compound	space group	case	theory	remark	result
AlGa₂P₂As(010)	Cm, no. 8	3.9 Å thick film	PBE0@PBE	-	electron affinity χ 3.11 eV
SnPtS4	P2/m	sheet, 1 layer	PET-MAD-S 1.6+D3(BJ) (machine-learned potential)	-	cleavage energy E_cl 0.38 J/m2
HfSiO4	Cmmm	(010) surface, 9.8 Å film	PBE	-	electron affinity χ 5.83 eV
scheelite-type bismuth(III) arsenate	-	neutral point defect Cuᵢ, supercell size: 24 atoms, reference: pure elements	PBEsol	-	E_f 3.46 eV
InTaPI	P3m1, no. 156	2D slab, 3-layer	rev-vdW-DF2	-	calculated energy gap 0.00 eV
Cu₂Li₂SeTe	P4mm, no. 99	point defect As_Te, site fraction 1/4	PBEsol	-	substitution energy 0.33 eV
Ni₃Y₂LuSb₃	P3m1, no. 156	-	PBE	-	isotropic shear modulus μ (Hill approximation) 57.57 GPa; Hill-averaged Young's modulus 143.1 GPa; C11 166.9 GPa; C12 52.32 GPa; C13 59.53 GPa
TiVC2	P4/mmm	neutral Ti vacancy, 32-atom cell, from the pure elements	r²SCAN	-	E_f 7.06 eV
Mo₂W(010)	Fmmm, no. 69	11.1 Å thick film	rev-vdW-DF2	doubtful: it includes the strain energy of another functional's geometry	surface formation energy 3.25 J/m2
W₄CdZnMg₂O₁₆	C2, no. 5	-	PBEsol	-	electron band mass 2.10 mₑ
MoPO₅	P4/n, no. 85	neutral point defect V_P, 28-atom host supercell	r²SCAN	-	average outward displacement of the defect's nearest neighbors 0.195 angstrom; displacement d_max of the most displaced host atom 0.197 angstrom
rutile vanadium(IV) oxide(001)	-	7.0 Å thick film	PBE+U	doubtful: it includes the strain energy of another functional's geometry	surface formation energy 1.07 J/m2